formula; space group; theory; remark; formation energy [eV per atom]; measured
N4Ti2VZr; R-3m; hybrid DFT (HSE06); doubtful: it includes the strain energy of another functional's geometry; -1.58; -
Sn2Ta; P6_222; DFT (LDA); doubtful: it includes the strain energy of another functional's geometry; 0.01; -
GeNaSb; P6_3mc; DFT (r2SCAN); doubtful: it includes the strain energy of another functional's geometry; -0.25; -
Ga3In5S3Se5; Cm; DFT (LDA); doubtful: it includes the strain energy of another functional's geometry; -0.53; -
Ir4Rh; I4/m; PET-OMAD-S (machine-learned potential); -; -0.01; -
BaEu2Cu6Al3; C2/m; PET-OMat-S (machine-learned potential); -; -0.24; -
InPtTi; P-62m; BEEF-vdW; -; -0.51; -
GeS2Sc3; P-3m1; MACE-MPA-0 (machine-learned potential); -; -1.53; -
Ga2TeSe2; P1; hybrid DFT (HSE06); -; -0.60; -
C40 tantalum digermanide; P6_422; DFT-PBEsol; -; -0.33; -
Cu4Pd4Pt; I4/mmm; PET-OMat-S (machine-learned potential); -; -0.10; -
Al3GaGe4O14; P1; SevenNet-l3i5 (machine-learned potential); -; -2.13; -
scandium oxide chloride; Pmmn; r2SCAN+rVV10; -; -3.34; formation enthalpy -957.3 kJ/mol, or -3.307 eV/atom (298 K)
LuLi3Ag2; C2/m; DFT-PBEsol; -; -0.09; -
NaCl-type cerium monoxide; -; GAM; -; -2.55; -
Au7Cu2; P-31m; PET-OMAD-S (machine-learned potential); -; 0.00; -
GePd5; C2/m; hybrid DFT (HSE06); doubtful: it includes the strain energy of another functional's geometry; -0.45; -
Ba3I2Si; Fddd; SOGGA; doubtful: it includes the strain energy of another functional's geometry; -1.21; -
CaRuO3; Cmcm; optB88-vdW; -; -2.21; -
AgHfPd2; P4/mmm; N12; doubtful: it includes the strain energy of another functional's geometry; -0.54; -
Pb2SSnTe2; P-3m1; revTPSS; doubtful: it includes the strain energy of another functional's geometry; -0.41; -
AsCd2CsRbSb; Imm2; vdW-DF-cx; doubtful: it includes the strain energy of another functional's geometry; -0.50; -
SrMg2Ag2Sn2; R-3m; DFT-PBEsol; -; -0.39; -
Cu2LaMg6; P4/mmm; AM05; doubtful: it includes the strain energy of another functional's geometry; -0.03; -